{"formula": "triclinic HfO16Ti7", "sg": "P1", "case": "ε_[001] = -2%, uniaxial", "xc": "GW (G₀W₀@r2SCAN)", "theoretical smallest valence-to-conduction band gap at the same k-point [eV]": 3.842}
{"formula": "NaLaAg2Cl6", "sg": "R3", "case": "at 6 GPa", "xc": "HSE", "theoretical smallest valence-to-conduction band gap at the same k-point [eV]": 4.268}
{"formula": "Ba3Mg2Cu2Sb4", "sg": "P-3m1", "xc": "r²SCAN", "theoretical smallest valence-to-conduction band gap at the same k-point [eV]": 0.936}
{"formula": "rhombohedral Cl2Sr", "sg": "R-3m", "measured": "Cl2Sr (Fm-3m): band gap = 7.5 eV; Cl2Sr (fluorite, Fm-3m): shear modulus = 14.41 GPa (single crystal, 298 K, isotropic Hill average from single-crystal elastic constants, Brillouin scattering)", "xc": "HSE06+D3", "theoretical smallest valence-to-conduction band gap at the same k-point [eV]": 6.493, "Hill shear modulus [GPa]": 6.89, "Hill Young's modulus EH [GPa]": 18.06, "elastic stiffness c11 [GPa]": 37.88, "elastic stiffness c12 [GPa]": 11.52, "elastic stiffness c13 [GPa]": 13.25}
{"formula": "trigonal Cs2NiO6Te", "sg": "P-3m1", "case": "4 GPa", "xc": "GW (G₀W₀@r2SCAN)", "theoretical smallest valence-to-conduction band gap at the same k-point [eV]": 4.123}
{"formula": "K2NiF4-type Ca2O4Si", "xc": "HSE", "theoretical smallest valence-to-conduction band gap at the same k-point [eV]": 6.960, "hole effective mass (harmonic mean over directions) [m₀]": 1.081}
{"formula": "NaKMg2BiSb", "sg": "Aem2", "xc": "HSE", "theoretical smallest valence-to-conduction band gap at the same k-point [eV]": 1.119}
{"formula": "orthorhombic Cd2HgSSe2", "sg": "Cmc21", "xc": "HSE", "theoretical smallest valence-to-conduction band gap at the same k-point [eV]": 1.171, "hole effective mass (harmonic mean over directions) [m₀]": 0.295}